DFT results

When a 5-layer stack of MoS2 in AbA BcB CaC BcB CaC stacking (site letters run upward through the stack, cations lowercase and anions uppercase) is calculated with LDA (remark: not checked against measurements), the spacing between the facing atomic planes of layers 1 and 2 (from the bottom) is 2.889 Å, the spacing between the facing atomic planes of layers 2 and 3 (from the bottom) is 2.898 Å, the spacing between the facing atomic planes of layers 3 and 4 (from the bottom) is 2.900 Å and the spacing between the facing atomic planes of layers 4 and 5 (from the bottom) is 2.891 Å.

We ran optB86b-vdW on a 5-layer WS2 slab with the stacking sequence AbA BcB AbA CaC AcA (site letters run upward through the stack, cations lowercase and anions uppercase) (remark: not checked against measurements) and found that its spacing between the facing atomic planes of layers 1 and 2 (from the bottom) is 3.067 Å, its spacing between the facing atomic planes of layers 2 and 3 (from the bottom) is 3.065 Å, its spacing between the facing atomic planes of layers 3 and 4 (from the bottom) is 3.066 Å and its spacing between the facing atomic planes of layers 4 and 5 (from the bottom) is 3.077 Å.

When a 7-layer stack of WSe2 in AbA BcB CaC AbA BcB CaC AbA stacking (sites lettered from the bottom, anions in capitals) is calculated with r²SCAN+rVV10, the spacing between the facing atomic planes of layers 1 and 2 (from the bottom) is 3.274 Å, the spacing between the facing atomic planes of layers 2 and 3 (from the bottom) is 3.265 Å, the spacing between the facing atomic planes of layers 3 and 4 (from the bottom) is 3.262 Å, the spacing between the facing atomic planes of layers 4 and 5 (from the bottom) is 3.262 Å, the spacing between the facing atomic planes of layers 5 and 6 (from the bottom) is 3.265 Å and the spacing between the facing atomic planes of layers 6 and 7 (from the bottom) is 3.275 Å.

When a stack of MoS2, WS2 and WS2 (bottom to top) in AbA CaC BcB stacking (stacking sequence read from the bottom up, capital letters denote anions, lattice-matched by strain) is calculated with rev-vdW-DF2 (remark: not checked against measurements), the spacing between the facing atomic planes of layers 1 and 2 (from the bottom) is 3.031 Å and the spacing between the facing atomic planes of layers 2 and 3 (from the bottom) is 3.049 Å.

When a 3-layer stack of BN in Ab Bc Cb stacking (site letters run upward through the stack, cations lowercase and anions uppercase) is calculated with optB86b-vdW (remark: not checked against measurements), the spacing between the facing atomic planes of layers 1 and 2 (from the bottom) is 3.260 Å and the spacing between the facing atomic planes of layers 2 and 3 (from the bottom) is 3.276 Å.

When a stack of MoSe2, WSe2 and WSe2 (bottom to top) in AbA BcB CaC stacking (stacking sequence read from the bottom up, capital letters denote anions, lattice-matched by strain) is calculated with r²SCAN+rVV10 (remark: not checked against measurements), the spacing between the facing atomic planes of layers 1 and 2 (from the bottom) is 3.272 Å and the spacing between the facing atomic planes of layers 2 and 3 (from the bottom) is 3.282 Å.

We ran optB86b-vdW on a stack of α-In2Se3 (fourfold side down), α-In2Se3 (fourfold side down) and α-In2Se3 (fourfold side up) (bottom to top) in AbBcA BcCaB CbAaC stacking (site letters run upward through the stack, cations lowercase and anions uppercase) (remark: not checked against measurements; rough, as the gap is nearly or fully closed) and found that its spacing between the facing atomic planes of layers 1 and 2 (from the bottom) is 2.915 Å and its spacing between the facing atomic planes of layers 2 and 3 (from the bottom) is 2.920 Å.

When a 5-layer stack of GaSe in AbbA CaaC AbbA CaaC AbbA stacking (sites lettered from the bottom, anions in capitals) is calculated with r²SCAN+rVV10, the spacing between the facing atomic planes of layers 1 and 2 (from the bottom) is 3.303 Å, the spacing between the facing atomic planes of layers 2 and 3 (from the bottom) is 3.295 Å, the spacing between the facing atomic planes of layers 3 and 4 (from the bottom) is 3.295 Å and the spacing between the facing atomic planes of layers 4 and 5 (from the bottom) is 3.303 Å.